We ran GGA-PBEsol on the fcc Rh Σ3(112)[1-10] symmetric tilt GB with Co solute (solute in place of Rh, solute density per area 2.83 nm⁻²) and found that its Co impurity moment is 1.60 μB.

We ran r²SCAN on O-vacancy defect near the interface of an amorphous La2O3 film on amorphous HfO2 (d = 2.3 Å into a-La2O3 from interface 1, 4 La nearest neighbors, EF − EV(a-La2O3) = 0, O2-molecule chemical potential) (remark: one site in one model; includes a wider rearrangement of the stack; not checked against measurements) and found that its ΔHf (q = +1) is 3.07 eV.

When the bond scission of adsorbed CH3NC(CH3)NC that gives CH2NC(CH3)NC* and H* on cobalt (0001) is calculated with harmonic transition-state theory on RPBE//rev-vdW-DF2, the log10 of the forward rate coefficient in s⁻¹ at 200 °C is 3.1, the log10 of the forward rate coefficient in s⁻¹ at 300 °C is 4.7, the log10 of the forward rate coefficient in s⁻¹ at 400 °C is 5.8 and the 300 °C reverse rate constant per site at unit coverages, log10(k/s⁻¹) is 8.2.

We ran HSE on the Mg–S complex (Mg_Ga–S_O) in beta-Ga2O3 in C2/m (charge-state-specific ground-state geometry) (remark: the pair may not be bound; not checked against measurements) and found that its (+/−) charge transition level above the VBM is 2.05 eV, its pressure coefficient of the (+1/-1) charge transition level with respect to the valence band edge is 4 meV/GPa and its pressure dependence of the (+1/-1) level depth below EC, d(EC − ET)/dP is 42 meV/GPa.